Calculated properties

When W incorporated on the Al sublattice in w-AlN (net spin 2 μB at charge +1 and 3 μB at charge 0) is calculated with HISS (remark: the spin is unsure; such values missed their lab check), the relaxation energy in charge state +1, from the equilibrium geometry of charge state 0 is 1.22 eV, the Huang–Rhys factor in charge state +1, starting from the geometry of charge state 0 is 42, the accepting-mode phonon energy ħΩ for charge state +1, along the +1/0 configuration coordinate is 25 meV, the relaxation energy in charge state 0, from the equilibrium geometry of charge state +1 is 0.86 eV, the Huang–Rhys factor in charge state 0, starting from the geometry of charge state +1 is 32 and the accepting-mode phonon energy ħΩ for charge state 0, along the +1/0 configuration coordinate is 22 meV.
When Al incorporated on the Si sublattice neighboring Al incorporated on the Si sublattice in 4H-SiC (on the hexagonal site of Si and the hexagonal site of Si, net spin 1 μB at charge -1 and 0 μB at charge -2) is calculated with DD-r²SCAN (remark: the pair isn't bound at some charges; such values missed their lab check), the relaxation energy in charge state -1, from the equilibrium geometry of charge state -2 is 0.29 eV, the Huang–Rhys factor in charge state -1, starting from the geometry of charge state -2 is 4.3, the accepting-mode phonon energy ħΩ for charge state -1, along the -1/-2 configuration coordinate is 56 meV, the relaxation energy in charge state -2, from the equilibrium geometry of charge state -1 is 0.38 eV, the Huang–Rhys factor in charge state -2, starting from the geometry of charge state -1 is 5.2 and the accepting-mode phonon energy ħΩ for charge state -2, along the -1/-2 configuration coordinate is 65 meV.
We ran DFT-r2SCAN on a Ga-site vacancy neighboring Ca incorporated on the Ga sublattice in beta-Ga2O3 (C2/m) (on the Ga site with 4 O neighbours at a mean 1.84 Å and the Ga site with 6 O neighbours at a mean 2.00 Å, net spin 1 μB at charge -1 and 0 μB at charge -2) (remark: one charge is never the lowest (negative U); such values missed their lab check) and found that its relaxation energy in charge state -1, from the equilibrium geometry of charge state -2 is 1.01 eV, its Huang–Rhys factor in charge state -1, starting from the geometry of charge state -2 is 30, its accepting-mode phonon energy ħΩ for charge state -1, along the -1/-2 configuration coordinate is 27 meV, its relaxation energy in charge state -2, from the equilibrium geometry of charge state -1 is 1.56 eV, its Huang–Rhys factor in charge state -2, starting from the geometry of charge state -1 is 49 and its accepting-mode phonon energy ħΩ for charge state -2, along the -1/-2 configuration coordinate is 28 meV.
When P on Si's site next to Sn on Si's site in α-quartz SiO2 (P3221) (net spin 1 μB at charge 0 and 0 μB at charge -1, in a metastable form at charge 0) is calculated with DFT-r2SCAN (remark: such values missed their lab check), the relaxation energy in charge state 0, from the equilibrium geometry of charge state -1 is 1.58 eV and the relaxation energy in charge state -1, from the equilibrium geometry of charge state 0 is 1.71 eV.
When an Al-site vacancy in θ-Al2O3 (C2/m) (on the Al site with 4 O neighbours at a mean 1.77 Å, net spin 3 μB at charge 0 and 2 μB at charge -1) is calculated with HISS (remark: the spin is unsure; such values missed their lab check), the relaxation energy in charge state 0, from the equilibrium geometry of charge state -1 is 1.45 eV, the Huang–Rhys factor in charge state 0, starting from the geometry of charge state -1 is 23, the accepting-mode phonon energy ħΩ for charge state 0, along the 0/-1 configuration coordinate is 57 meV, the relaxation energy in charge state -1, from the equilibrium geometry of charge state 0 is 1.83 eV, the Huang–Rhys factor in charge state -1, starting from the geometry of charge state 0 is 28 and the accepting-mode phonon energy ħΩ for charge state -1, along the 0/-1 configuration coordinate is 60 meV.
We ran DFT-r2SCAN on an O-site vacancy neighboring Ti incorporated on the Hf sublattice in m-HfO2 (on the O site with 3 Hf neighbours at a mean 2.08 Å, net spin 0 μB at charge +2 and 1 μB at charge +1) (remark: such values missed their lab check) and found that its relaxation energy in charge state +2, from the equilibrium geometry of charge state +1 is 0.92 eV, its Huang–Rhys factor in charge state +2, starting from the geometry of charge state +1 is 19, its accepting-mode phonon energy ħΩ for charge state +2, along the +2/+1 configuration coordinate is 40 meV, its relaxation energy in charge state +1, from the equilibrium geometry of charge state +2 is 0.91 eV, its Huang–Rhys factor in charge state +1, starting from the geometry of charge state +2 is 20 and its accepting-mode phonon energy ħΩ for charge state +1, along the +2/+1 configuration coordinate is 38 meV.
We ran DFT-HSE06 on Ag incorporated on the Zr sublattice in baddeleyite (ZrO2) (net spin 0 μB at charge +1 and 1 μB at charge 0) (remark: the same atoms are lower as another defect; the spin is unsure; one charge is never the lowest (negative U); such values missed their lab check) and found that its relaxation energy in charge state 0, from the equilibrium geometry of charge state +1 is 1.30 eV.
We ran DFT-HSE06 on Al on Zr's site in HfZrO4 (Pc) (net spin 2 μB at charge +1 and 1 μB at charge 0) (remark: the same atoms are lower as another defect; from an extrapolated curve; such values missed their lab check) and found that its relaxation energy in charge state +1, from the equilibrium geometry of charge state 0 is 1.06 eV and its Huang–Rhys factor in charge state +1, starting from the geometry of charge state 0 is 32.
When Cu incorporated on the Ga sublattice in zinc-blende GaAs (F-43m) (net spin 2 μB at charge 0 and 1 μB at charge -1) is calculated with DFT-r2SCAN (remark: depends on the cell's size; such values missed their lab check), the relaxation energy in charge state 0, from the equilibrium geometry of charge state -1 is 0.05 eV, the Huang–Rhys factor in charge state 0, starting from the geometry of charge state -1 is 3.2, the accepting-mode phonon energy ħΩ for charge state 0, along the 0/-1 configuration coordinate is 12 meV, the relaxation energy in charge state -1, from the equilibrium geometry of charge state 0 is 0.06 eV, the Huang–Rhys factor in charge state -1, starting from the geometry of charge state 0 is 3.4 and the accepting-mode phonon energy ħΩ for charge state -1, along the 0/-1 configuration coordinate is 13 meV.
We ran DFT-r2SCAN on interstitial H neighboring S incorporated on the N sublattice in wurtzite GaN (net spin 0 μB at charge +2 and 1 μB at charge +1) (remark: one charge is never the lowest (negative U); the pair isn't bound at some charges; such values missed their lab check) and found that its relaxation energy in charge state +2, from the equilibrium geometry of charge state +1 is 0.83 eV, its Huang–Rhys factor in charge state +2, starting from the geometry of charge state +1 is 24, its accepting-mode phonon energy ħΩ for charge state +2, along the +2/+1 configuration coordinate is 30 meV, its accepting-mode phonon energy ħΩ for charge state +1, along the +2/+1 configuration coordinate is 30 meV and its PL FWHM (0 K, hole capture, initial charge +1) is 0.44 eV.
When Y incorporated on the Ti sublattice in anatase TiO2 (I4_1/amd) (net spin 1 μB at charge 0 and 0 μB at charge -1) is calculated with DFT-r2SCAN (remark: the same atoms are lower as another defect; from an extrapolated curve; such values missed their lab check), the relaxation energy in charge state 0, from the equilibrium geometry of charge state -1 is 0.94 eV and the Huang–Rhys factor in charge state 0, starting from the geometry of charge state -1 is 24.
We ran HISS on substitutional Se neighboring substitutional Ge in c-Si (net spin 0 μB at charge +2 and 1 μB at charge +1) (remark: such values missed their lab check) and found that its relaxation energy in charge state +2, from the equilibrium geometry of charge state +1 is 0.04 eV, its Huang–Rhys factor in charge state +2, starting from the geometry of charge state +1 is 1.4, its accepting-mode phonon energy ħΩ for charge state +2, along the +2/+1 configuration coordinate is 26 meV, its relaxation energy in charge state +1, from the equilibrium geometry of charge state +2 is 0.03 eV, its Huang–Rhys factor in charge state +1, starting from the geometry of charge state +2 is 1.3 and its accepting-mode phonon energy ħΩ for charge state +1, along the +2/+1 configuration coordinate is 24 meV.